Simulation summary

According to Boltzmann equation in the hybrid HSE06, IrV(BO₃)₂ (No. 148) (temperature: 300, grain: 50) (remark: without scattering by spins) has an average κL at 300 K (HSE06, BTE) of 41.22 W/mK, a LTC in the most thermally resistive direction at 300 K from the phonon Boltzmann equation at the HSE06 level of 29.92 W/mK, a lattice thermal conductivity anisotropy ratio κ_max/κ_min at 300 K (BTE, HSE06) of 1.57 and a HSE06 mean lattice thermal conductivity κ_lat at 300 K including boundary scattering in 50 nm grains of 13.2 W/mK.

According to Boltzmann equation in the hybrid HSE06, MgAl₂O₄ spinel (temperature: 300, grain: 20) has an average κL at 300 K (HSE06, BTE) of 36.16 W/mK, a LTC in the most thermally resistive direction at 300 K from the phonon Boltzmann equation at the HSE06 level of 36.16 W/mK, a lattice thermal conductivity anisotropy ratio κ_max/κ_min at 300 K (BTE, HSE06) of 1.00, an average fractional linewidth Γ/ω at T = 300 K from the HSE06 phonon BTE of 0.79 %, a proportion of lattice thermal conductivity due to interband phonon tunnelling at 300 K (Boltzmann transport, HSE06) of 3.45 % and a HSE06 mean lattice thermal conductivity κ_lat at 300 K including boundary scattering in 20 nm grains of 10.2 W/mK. Experimentally, it has a thermal conductivity of 0.15 W/(cm K) (spinel, single crystal, 298 K).

According to Boltzmann equation in the hybrid HSE06, BaNiO₃ (No. 185) (temperature: 300) has an average κL at 300 K (HSE06, BTE) of 14.05 W/mK, a LTC in the most thermally resistive direction at 300 K from the phonon Boltzmann equation at the HSE06 level of 2.29 W/mK, a lattice thermal conductivity anisotropy ratio κ_max/κ_min at 300 K (BTE, HSE06) of 16.40, an average fractional linewidth Γ/ω at T = 300 K from the HSE06 phonon BTE of 1.45 % and a proportion of lattice thermal conductivity due to interband phonon tunnelling at 300 K (Boltzmann transport, HSE06) of 6.06 %.

According to Boltzmann equation in the hybrid HSE06, TlLaSe₂ (No. 166) (temperature: 300) has an average κL at 300 K (HSE06, BTE) of 0.99 W/mK, a LTC in the most thermally resistive direction at 300 K from the phonon Boltzmann equation at the HSE06 level of 0.66 W/mK, a lattice thermal conductivity anisotropy ratio κ_max/κ_min at 300 K (BTE, HSE06) of 1.74, an average fractional linewidth Γ/ω at T = 300 K from the HSE06 phonon BTE of 4.83 % and a proportion of lattice thermal conductivity due to interband phonon tunnelling at 300 K (Boltzmann transport, HSE06) of 7.33 %.

At the Boltzmann equation in the hybrid HSE06 level, BaHgGeTe₄ (No. 40) (temperature: 300) shows an average κL at 300 K (HSE06, BTE) of 0.53 W/mK, a LTC in the most thermally resistive direction at 300 K from the phonon Boltzmann equation at the HSE06 level of 0.42 W/mK, a lattice thermal conductivity anisotropy ratio κ_max/κ_min at 300 K (BTE, HSE06) of 1.40, an average fractional linewidth Γ/ω at T = 300 K from the HSE06 phonon BTE of 4.52 % and a proportion of lattice thermal conductivity due to interband phonon tunnelling at 300 K (Boltzmann transport, HSE06) of 17.45 %.

At the Boltzmann equation in the hybrid HSE06 level, ordered MgSe₀.₇₅S₀.₂₅ (No. 215) (temperature: 300) shows an average κL at 300 K (HSE06, BTE) of 16.60 W/mK, a HSE06 lattice thermal conductivity along the least conductive direction at 300 K of 16.6 W/mK, a lattice thermal conductivity anisotropy ratio κ_max/κ_min at 300 K (BTE, HSE06) of 1.00, an average fractional linewidth Γ/ω at T = 300 K from the HSE06 phonon BTE of 0.77 % and a proportion of lattice thermal conductivity due to interband phonon tunnelling at 300 K (Boltzmann transport, HSE06) of 1.30 %.

According to Boltzmann equation in the hybrid HSE06, BaSrScGaO₅ (No. 5) (temperature: 300) has an average κL at 300 K (HSE06, BTE) of 2.69 W/mK, a LTC in the most thermally resistive direction at 300 K from the phonon Boltzmann equation at the HSE06 level of 2.32 W/mK, a lattice thermal conductivity anisotropy ratio κ_max/κ_min at 300 K (BTE, HSE06) of 1.29, a mean relative phonon linewidth at 300 K (HSE06) of 3.5 % and a proportion of lattice thermal conductivity due to interband phonon tunnelling at 300 K (Boltzmann transport, HSE06) of 19.53 %.

At the Boltzmann equation in the hybrid HSE06 level, Cu2Ta4O11 (C2/c) (temperature: 300) shows an average κL at 300 K (HSE06, BTE) of 2.59 W/mK, an average fractional linewidth Γ/ω at T = 300 K from the HSE06 phonon BTE of 3.03 % and a proportion of lattice thermal conductivity due to interband phonon tunnelling at 300 K (Boltzmann transport, HSE06) of 25.21 %.

According to Boltzmann equation in the hybrid HSE06, NaLuF₄ (No. 143) (temperature: 300) has an average κL at 300 K (HSE06, BTE) of 1.98 W/mK, a LTC in the most thermally resistive direction at 300 K from the phonon Boltzmann equation at the HSE06 level of 1.90 W/mK, a lattice thermal conductivity anisotropy ratio κ_max/κ_min at 300 K (BTE, HSE06) of 1.14, an average fractional linewidth Γ/ω at T = 300 K from the HSE06 phonon BTE of 4.50 % and a proportion of lattice thermal conductivity due to interband phonon tunnelling at 300 K (Boltzmann transport, HSE06) of 26.00 %.

According to Boltzmann equation in the hybrid HSE06, SrCoN (P4/mmm) (temperature: 300) (remark: without scattering by spins) has an average κL at 300 K (HSE06, BTE) of 31.52 W/mK, a LTC in the most thermally resistive direction at 300 K from the phonon Boltzmann equation at the HSE06 level of 11.35 W/mK and a lattice thermal conductivity anisotropy ratio κ_max/κ_min at 300 K (BTE, HSE06) of 6.33.

At the Boltzmann equation in the hybrid HSE06 level, KBiO₃ (No. 63) (temperature: 300) shows an average κL at 300 K (HSE06, BTE) of 10.73 W/mK, a HSE06 lattice thermal conductivity along the least conductive direction at 300 K of 2.22 W/mK, a lattice thermal conductivity anisotropy κ_max/κ_min at 300 K (HSE06) of 9.1, a mean relative phonon linewidth at 300 K (HSE06) of 1.9 % and a proportion of lattice thermal conductivity due to interband phonon tunnelling at 300 K (Boltzmann transport, HSE06) of 2.19 %.

At the Boltzmann equation in the hybrid HSE06 level, La2(SeO3)3 (P-1) (temperature: 300) shows an average κL at 300 K (HSE06, BTE) of 1.04 W/mK, a LTC in the most thermally resistive direction at 300 K from the phonon Boltzmann equation at the HSE06 level of 0.83 W/mK, a lattice thermal conductivity anisotropy ratio κ_max/κ_min at 300 K (BTE, HSE06) of 1.51, a mean relative phonon linewidth at 300 K (HSE06) of 4.7 % and a relative coherence contribution to the lattice thermal conductivity at 300 K (HSE06) of 34 %.

According to Boltzmann equation in the hybrid HSE06, ZnGaSnAs₃ (No. 20) (temperature: 300) has an average κL at 300 K (HSE06, BTE) of 18.59 W/mK, a LTC in the most thermally resistive direction at 300 K from the phonon Boltzmann equation at the HSE06 level of 16.80 W/mK, a lattice thermal conductivity anisotropy ratio κ_max/κ_min at 300 K (BTE, HSE06) of 1.20, an average fractional linewidth Γ/ω at T = 300 K from the HSE06 phonon BTE of 0.80 % and a proportion of lattice thermal conductivity due to interband phonon tunnelling at 300 K (Boltzmann transport, HSE06) of 1.00 %.

According to Boltzmann equation in the hybrid HSE06+D3, Al2WSiON4 (P3m1) (temperature: 300) has an average κL at 300 K (HSE06, BTE) of 153.59 W/mK, a LTC in the most thermally resistive direction at 300 K from the phonon Boltzmann equation at the HSE06 level of 7.35 W/mK, a lattice thermal conductivity anisotropy ratio κ_max/κ_min at 300 K (BTE, HSE06) of 30.86, an average fractional linewidth Γ/ω at T = 300 K from the HSE06 phonon BTE of 0.21 % and a proportion of lattice thermal conductivity due to interband phonon tunnelling at 300 K (Boltzmann transport, HSE06) of 0.04 %.

At the Boltzmann equation in the hybrid HSE06 level, ordered Ga₀.₅Al₀.₅Sb (No. 115) (temperature: 300) shows an average κL at 300 K (HSE06, BTE) of 45.84 W/mK, a LTC in the most thermally resistive direction at 300 K from the phonon Boltzmann equation at the HSE06 level of 42.83 W/mK, a lattice thermal conductivity anisotropy ratio κ_max/κ_min at 300 K (BTE, HSE06) of 1.11, an average fractional linewidth Γ/ω at T = 300 K from the HSE06 phonon BTE of 0.40 % and a proportion of lattice thermal conductivity due to interband phonon tunnelling at 300 K (Boltzmann transport, HSE06) of 0.06 %.

At the Boltzmann equation in the hybrid HSE06 level, ZnBe₂O₃ (No. 119) (temperature: 300) shows an average κL at 300 K (HSE06, BTE) of 47.32 W/mK, a LTC in the most thermally resistive direction at 300 K from the phonon Boltzmann equation at the HSE06 level of 26.92 W/mK, a lattice thermal conductivity anisotropy ratio κ_max/κ_min at 300 K (BTE, HSE06) of 2.14, an average fractional linewidth Γ/ω at T = 300 K from the HSE06 phonon BTE of 0.61 % and a proportion of lattice thermal conductivity due to interband phonon tunnelling at 300 K (Boltzmann transport, HSE06) of 0.42 %.